Calculated properties

A neutral krypton interstitial (Kr_i) in trigonal EuMg2Sb2 [P-3m1, #164] (30-site supercell) was studied in r2SCAN, where its average DOS within approximately ±0.4 eV of the Fermi level equals 1.230 states/eV per atom, its spin polarization around the Fermi energy equals 98.52 %, its total magnetic moment per cell equals 42 μ_B and its max. atomic spin moment ms equals 6.582 μ_B.

Within LDA, tetragonal Zr2PtPdCu2In2 [P-4m2, #115] is found to have an average DOS within approximately ±0.4 eV of the Fermi level of 0.421 states/eV per atom.

Within AM05, a neutral Ge interstitial in SrCaCuGe2Si [Fmmm] (24-atom cell) is found to have an average DOS within approximately ±0.4 eV of the Fermi level of 0.296 states/eV per atom.

Bi substituting for Pb in ScPd2Pb [Fm-3m] (25% Bi) was studied in PBEsol, where its average DOS within approximately ±0.4 eV of the Fermi level equals 0.469 states/eV per atom.

Within N12, a neutral sulfur vacancy defect (Vac_S) (next to 3 Hf) in trigonal HfSnS2Te2 [P3m1, #156] (24-site supercell) is found to have an average DOS within approximately ±0.4 eV of the Fermi level of 0.428 states/eV per atom.

Within vdW-DF-cx, Ca substituting for Sn in α-Sn [Fd-3m] (1 in 32) is found to have an average DOS within approximately ±0.4 eV of the Fermi level of 0.252 states/eV per atom.

Within PBEsol, hafnium replacing copper (Hf_Cu) in cubic PtCu3 [Pm-3m, #221] (substituted fraction x = 1/24) is found to have an average DOS within approximately ±0.4 eV of the Fermi level of 0.339 states/eV per atom.

Within r2SCAN, cadmium replacing silver (Cd_Ag) in cubic SrPd4Ag [F-43m, #216] (dopant: Cd, 25%) is found to have an average DOS within approximately ±0.4 eV of the Fermi level of 0.584 states/eV per atom.

Arsenic replacing ruthenium (As_Ru) in tetragonal Ru2Al3 [I4/mmm, #139] (dopant: As, 5.56%) was studied in PBEsol, where its average DOS within approximately ±0.4 eV of the Fermi level equals 0.270 states/eV per atom.

monoclinic Co5NiAl6 [P2/m, #10] was studied in HSE12s, where its average DOS within approximately ±0.4 eV of the Fermi level equals 0.256 states/eV per atom.

Within r2SCAN+rVV10, Co substituting for Pd (8-fold site) in Ti3Pd4 [R-3] (1 in 16) is found to have an average DOS within approximately ±0.4 eV of the Fermi level of 0.948 states/eV per atom.

Within vdW-DF2, zirconium replacing titanium (Zr_Ti) in full-Heusler TiCo2Ga (substituted fraction x = 1/8) is found to have an average DOS within approximately ±0.4 eV of the Fermi level of 0.573 states/eV per atom, a spin polarization around the Fermi energy of 43.46 %, a total magnetic moment per cell of 7.941 μ_B and a max. atomic spin moment ms of 0.571 μ_B.